Computed values

formula	space group	case	theory	result	measured
KNd2CuS4	Cmcm	-	DFT-HSE06	volumetric mass density 4.34 g/cm^3; decomposition energy (negative if stable) -13 meV/atom	-
ordered Mg0.5Hg0.5Se0.5S0.5	R3m	-	r2SCAN+rVV10	volumetric mass density 5.44 g/cm^3; decomposition energy (negative if stable) 99 meV/atom; cohesive energy (E_coh) 2.96 eV/atom	-
Ti5TaC3	C2/m	-	DFT-r2SCAN	volumetric mass density 6.34 g/cm^3; decomposition energy (negative if stable) 28 meV/atom; cohesive energy (E_coh) 6.75 eV/atom; electronic DOS g(EF) 0.53 per eV per atom	-
Si3As4	P-43m	spin polarisation off	DFT-r2SCAN	volumetric mass density 4.22 g/cm^3; cohesive energy (E_coh) 3.69 eV/atom	-
Ti5Si2Sb	I4/mcm	-	DFT-PBEsol	volumetric mass density 5.38 g/cm^3; decomposition energy (negative if stable) 10 meV/atom; electronic DOS g(EF) 0.95 per eV per atom	-
BiIn2GaS6	P21/m	-	r2SCAN+rVV10	volumetric mass density 5.00 g/cm^3; decomposition energy (negative if stable) -3 meV/atom; cohesive energy (E_coh) 3.63 eV/atom	-
Sc17Ir6VO36	P1	-	DFT-r2SCAN	volumetric mass density 6.04 g/cm^3; decomposition energy (negative if stable) 97 meV/atom; cohesive energy (E_coh) 6.61 eV/atom	-
GdI3	C2/m	-	r2SCAN+rVV10	volumetric mass density 5.15 g/cm^3; decomposition energy (negative if stable) -180 meV/atom; cohesive energy (E_coh) 3.75 eV/atom	GdI3 (R-3): density = 5.2 g/cm³ (single crystal, Ce-doped)
La5Sn2Bi2	Cmce	-	DFT-r2SCAN	volumetric mass density 7.23 g/cm^3; decomposition energy (negative if stable) 2 meV/atom; cohesive energy (E_coh) 4.48 eV/atom; electronic DOS g(EF) 0.70 per eV per atom	-
Ba3LaV3O12	Cm	-	r2SCAN+rVV10	volumetric mass density 5.13 g/cm^3; decomposition energy (negative if stable) 48 meV/atom; cohesive energy (E_coh) 6.34 eV/atom	-
Y2GaSbO7	Imma	-	DFT-r2SCAN	volumetric mass density 6.04 g/cm^3; decomposition energy (negative if stable) 2 meV/atom; cohesive energy (E_coh) 5.87 eV/atom	-
CaAl2Si2	P-3m1	-	DFT-r2SCAN	volumetric mass density 2.37 g/cm^3; decomposition energy (negative if stable) -69 meV/atom; cohesive energy (E_coh) 4.08 eV/atom; electronic DOS g(EF) 0.09 per eV per atom	-
YSc15Ge16O56	R-3m	-	DFT-r2SCAN	volumetric mass density 5.25 g/cm^3; decomposition energy (negative if stable) 0 meV/atom; cohesive energy (E_coh) 6.02 eV/atom	-
LiHgAsO4	I-4	-	DFT-r2SCAN	volumetric mass density 5.59 g/cm^3; decomposition energy (negative if stable) 39 meV/atom; cohesive energy (E_coh) 3.67 eV/atom	-
Na2Cd(SO4)2	C2/c	-	r2SCAN+rVV10	volumetric mass density 3.69 g/cm^3; decomposition energy (negative if stable) -7 meV/atom; cohesive energy (E_coh) 4.32 eV/atom	-
CaCu2Al5	Immm	-	DFT-r2SCAN	volumetric mass density 3.67 g/cm^3; decomposition energy (negative if stable) -21 meV/atom; cohesive energy (E_coh) 3.81 eV/atom; electronic DOS g(EF) 0.25 per eV per atom	-
CuHg2AlSe4	I-42m	-	r2SCAN+rVV10	volumetric mass density 6.73 g/cm^3; cohesive energy (E_coh) 2.98 eV/atom	-
Li2(BF4)F	C2/c	-	DFT-r2SCAN	volumetric mass density 1.91 g/cm^3; decomposition energy (negative if stable) 25 meV/atom; cohesive energy (E_coh) 4.83 eV/atom	-
YFe2B6	Immm	spin polarisation off	DFT-r2SCAN	volumetric mass density 5.61 g/cm^3; cohesive energy (E_coh) 6.06 eV/atom; electronic DOS g(EF) 0.328 per eV per atom	-
Sc5Cd4	P63/mcm	-	DFT-r2SCAN	volumetric mass density 5.53 g/cm^3; decomposition energy (negative if stable) 64 meV/atom; cohesive energy (E_coh) 2.94 eV/atom; electronic DOS g(EF) 1.09 per eV per atom	-
NbON	I41md	-	DFT-r2SCAN	volumetric mass density 5.17 g/cm^3; decomposition energy (negative if stable) 87 meV/atom; cohesive energy (E_coh) 6.59 eV/atom	-
YTa3N6	P21/m	-	DFT-r2SCAN	volumetric mass density 10.43 g/cm^3; decomposition energy (negative if stable) 59 meV/atom; cohesive energy (E_coh) 7.02 eV/atom	-
MnFe4Si3	Cmcm	-	DFT-r2SCAN	volumetric mass density 6.46 g/cm^3; decomposition energy (negative if stable) -7 meV/atom; cohesive energy (E_coh) 4.78 eV/atom; electronic DOS g(EF) 0.42 per eV per atom	-
Sr4TiN4	P-1	-	DFT-r2SCAN	volumetric mass density 4.56 g/cm^3; decomposition energy (negative if stable) -9 meV/atom; cohesive energy (E_coh) 4.59 eV/atom	-